DFT results

hydroxylated α-cristobalite SiO₂(101) (single silanols, 4.9 OH/nm²), O atom (in C4H12NO3Si; bonded to H and O; donating an H bond to O) of the adsorbed product of the step O-SiH2(NEt2)* + O3 → O-SiH2(NEtCHMe-OOOH)* (earlier: SiH2(NEt2)2 binds at O-H and loses NEt2 as HNEt2), surface coverage 0.61 nm⁻² / HSE06 ΔSCF on r2SCAN+rVV10 geometries (remark: its lab check passed, but had no case like this; the product may have lower forms; less sure, as electrons probably drifted into a level that the hole pulls down) / binding energy Eb of the oxygen 1s level with respect to the vacuum level of the surface without adsorbates (calibrated to one measured line) 539.61 eV / O 1s binding energy shift relative to the substrate peak 1.66 eV
amorphous In-Ga-Zn oxide (In:Ga:Zn = 10:1:1), O atom (bonded to 4 In; 3.08 Å from the defect) at interstitial H (charge +1; as a hydroxyl; nearest metals In at 2.4 Å, In at 2.6 Å, In at 2.7 Å, In at 2.8 Å and In at 3.1 Å) / LAK on r2SCAN geometries (remark: such values missed their lab check; a learned potential made the glass; the sign means little, as η is near 1) / oxygen-17 quadrupolar coupling C_Q -2.25 MHz
Rh [Fm-3m], Cd on Rh's site / r2SCAN / q_Bader(Cd) 0.45 e / magnetic moment on the Cd atom 0 μ_B / shortest cadmium-rhodium distance 2.74 Å
tetragonal STO [I4/mcm, no. 140], Sc_Ti–Sc_Ti, charge 0, atom: Sc with 6 O at 2.02 to 2.09 Å, part of the defect / PBEsol ΔSCF on r2SCAN geometries (remark: such values missed their lab check, which had only other elements) / Sc 2p binding energy minus that of scandium substituting for titanium in charge state -1 0.02 eV
zinc-blende AlP [F-43m], Ru on Al's site, charge +1, no free-carrier scattering, 1e20 defects/cm³ / HSE06 (partly with r2SCAN force constants) + T-matrix and Boltzmann transport (remark: the same calculation in r2SCAN missed its lab check on dopants that give free carriers; the defect's scattering is probably a little low) / κL reduction at room temperature 53 % / defect-induced thermal resistivity at room temperature 11 m K/kW
W (tungsten) [Im-3m, no. 229], ordered alloy formed by replacing 1 out of every 16 W atoms with Rh, neutral W₁₅Rh supercell, space group Pm-3m, uniaxial tension along [100], transverse stresses relaxed / r2SCAN / true tensile stress σ at ε = 13.9% 26.0 GPa / true tensile stress σ at ε = 15% 25.8 GPa / true tensile stress σ at ε = 16.2% 25.0 GPa / true tensile stress σ at ε = 17.5% 23.3 GPa
clean MgO(100), ordered monolayer of the sulfonic acid C8H18O3S (R-SO3H → RSO3* + H*, R = octyl, H* on a surface anion), grafting density 3.79 molecules/nm², 1 per simulation cell / BEEF-vdW on rev-vdW-DF2 geometries (remark: not checked against measurements) / per-molecule reaction energy ΔEr (from the uncoated surface and gaseous reactant, ΔEr < 0 favorable) -1.85 eV
ZnInGaO₄ (indium gallium zinc oxide) [R3m, no. 160], point defect Nb_Zn, ordered model, q = +3, n_def = 1×10²⁰ cm⁻³, without phonon-carrier scattering / r2SCAN + T-matrix and Boltzmann transport (remark: this method missed its lab check on dopants that give free carriers; the defect's scattering is probably a little low; the real, disordered material conducts heat much less well) / mean phonon-defect scattering rate τ⁻¹ at a frequency of 0.5 THz 0.065 ns⁻¹ / mean phonon-defect scattering rate τ⁻¹ at a frequency of 1 THz 1.7 ns⁻¹ / mean phonon-defect scattering rate τ⁻¹ at a frequency of 2 THz 180 ns⁻¹
adsorbate-free Co(0001), band of the antisymmetric C-H stretch of CH2 bonded to C and S (mixed with the antisymmetric C-H stretch of CH3 bonded to C; one mode per cell) at the reacting site after the step EtSH → SEt* + H* (EtSH dissociates at a bond to H), 0.8 nm² surface cell / r2SCAN+rVV10 (remark: not checked against measurements; the product may have lower forms) / IR intensity per cell with the field normal to the surface 0.3 km/mol
Mo3Al [Pm-3n], Os migration by the vacancy mechanism, on Mo's site, paired with a vacancy of Mo / optB86b-vdW on r2SCAN geometries (remark: not checked against measurements; an upper bound; activation energies built on it missed their lab check) / diffusion barrier along [100] 3.33 eV / upper bound on the 3D migration barrier 3.37 eV / highest transition-state energy among the impurity hops, referenced to the ground-state impurity–vacancy complex 2.31 eV
amorphous gallium-zinc oxide (1:5 Ga:Zn), Zn atom (bonded to 4 O at 1.89 to 2.05 Å), pristine structure from quench run 3 / LAK on r2SCAN geometries (remark: such values missed their lab check; a learned potential made the glass) / ⁶⁷Zn C_Q -16.4 MHz
HfC [Fm-3m], B trapped at a vacancy of C / r2SCAN+rVV10 on rescaled r2SCAN geometries (remark: not checked against measurements) / log10 of the vacancy-to-host-atom ratio at which half of the boron is trapped at 100 °C -40.5 / log10 of the vacancy-to-host-atom ratio at which half of the boron is trapped at 400 °C -22.2 / log10 of the vacancy-to-host-atom ratio at which half of the boron is trapped at 800 °C -13.8
atomic phosphorus adsorbed on Al-terminated NiAl(100) / rev-vdW-DF2 (remark: this method missed its lab check) / formation energy relative to PH₃(g) and H₂(g) -2.01 eV
AlH₃(N(CH₃)₃)(ads) → AlH₂(N(CH₃)₃)(ads) + H(ads) on RuAl(110) (Al/Ru-terminated) / harmonic transition-state theory on optB88-vdW//rev-vdW-DF2 (remark: the same calculation in rev-vdW-DF2 missed its lab check on barriers; it probably has a faster way to split) / log10(k1/s⁻¹), forward step, T = 200 °C 12.7 / log10(k1/s⁻¹), forward step, T = 300 °C 12.8 / log10(k1/s⁻¹), forward step, T = 400 °C 12.9 / log10 of the backward rate constant in site⁻¹ s⁻¹ at 300 °C and unit coverages 10.8 / log10 of the reaction probability per gas-surface collision at 300 °C 0.0
h-BN [P63/mmc], Be on B's site next to Be on B's site, at the measured lattice, charge +1, spin 3/2, about C1 symmetry / HSE06 / sum of B atomic spin populations -0.11 electrons / sum of Be atomic spin populations 0.01 electrons / sum of N atomic spin populations 3.10 electrons
parallel bilayer of H-WTe2 on SnS2 in AbC BcB stacking, stacking order: bottom → top, anions: uppercase, in-plane lattices: strained to match / r2SCAN+rVV10 (remark: not checked against measurements; rough, as the gap is nearly or fully closed) / energy relative to AbC AbA stacking -12.84 meV per unit cell / interlayer gap Δz between the interfacial atomic planes 3.273 Å / electrostatic potential difference (vacuum above minus vacuum below) 174.5 mV / interlayer C-mode frequency (rigid-layer approximation) 17.5 cm⁻¹ / rigid-layer LBM frequency 28.2 cm⁻¹ / sheet density of electrons donated by the lower layer to the upper layer -6.50 ×10¹² cm⁻²
an extra Cl atom in amorphous Ti35Al15N50, in one cell, at the highest saddle of the easiest endless path, with nearby atoms Al 2.14, Ti 2.32, Ti 2.36, Ti 2.63 Å away / r2SCAN (remark: a learned potential made the glass; no mode is imaginary here, as the unstable one also moves the host) / lowest of the three Cl vibrational frequencies with host atoms fixed 93 cm⁻¹ / partial-Hessian vibrational frequency (only the Cl atom displaced, middle of three modes) 289 cm⁻¹ / chlorine vibrational wavenumber in the fixed host (highest of three modes) 407 cm⁻¹
product complex of the gas-phase abstraction Co(tmeda)Cl2 + NH2 → Co(CH3N(CH2)CH2CH2N(CH3)CH3)Cl2 + NH3, triplet; tmeda: tetramethylethylenediamine / ωB97X-D3(BJ) (remark: spin-contaminated) / entropy difference ΔS vs. free reactants (298 K, 1 bar) -152.0 J/(mol K) / d(Co–N) of the additional bond between the reactants 2.25 Å / bond order (Mayer) of the additional Co···N bonding interaction between the reactants 0.33 / Hirshfeld charge of the first reactant fragment -0.02 e / total spin population on the atoms of the first reactant 1.96
zinc blende cadmium telluride, point defect Ta_Cd, net spin moment: 0 μB for charge +3, 1 μB for charge +2 / DD-r2SCAN / (3+/2+) thermodynamic transition level above the valence band edge 0.28 eV / (3+/2+) thermodynamic transition level below the conduction band edge 1.52 eV
a free-standing (110) film of 4 cation layers cut from α-PbO2-type (Pbcn) TiO2, indexed on a 4.5 × 5.5 × 4.9 Å cell, with 2 H2O taken up on each face per 35 Å² cell / LDA on r2SCAN+rVV10 geometries (remark: the same calculation in r2SCAN+rVV10 missed its lab check) / specific surface energy (mean of both faces, relative to the crystal and free H2O at 0 K) -0.4 J/m² / [E(slab + n H₂O) − E(bare slab) − n E(H₂O)]/n -1.731 eV
the gas-phase dissociative ionization e⁻ + Zn(SMe) → Zn + SMe⁺ (rearranged) + 2 e⁻ / B2GP-PLYP-D3(BJ)//ωB97X-D3(BJ) (remark: not checked against measurements) / 0 K thermochemical threshold energy 8.84 eV
heavily tellurium-doped BP (F-43m, 1.3×10²¹ dopant atoms/cm³ on 3.12% of the phosphorus sites), periodic dopants in charge state q = 0, undoped lattice parameters from r2SCAN, w/o SOC / TASK on r2SCAN geometries (remark: the same calculation in HSE06 missed its lab check) / εF − εv 1.737 eV / electron Drude effective mass 0.389 m_e / plasma energy Ep without background dielectric screening 2.18 eV
the aqueous cleavage of the Sn-O bond of Sn(CH3)(OH)2-OSn(OH)2CH3 (a cluster model of a tin-oxo resist) by oxalic acid, 3 further explicit waters, etchant at 1 mol/L, a path on which the metal first binds the new group / ωB97M-V/SMD//B3LYP-D4 (remark: this method missed its lab check; the vibrations don't confirm a saddle; includes the metal's uptake of water; the metal may hold too few waters; forms with a further bridge, which can be much lower, were left out) / relative electronic energy of TS2 (Sn–O bond forming, separated reactants = 0) -117.2 kJ/mol
zinc blende silicon carbide, point defect Mo_Si, 3C polytype, charge 0, spin 1, about Td symmetry, nucleus: Si with 4 C at 1.88 to 1.89 Å, 5.34 Å from the atom with the most spin, mean of 12 alike / DD-PBE0 on HSE06 geometries / local spin population from Voronoi analysis 0.001 electrons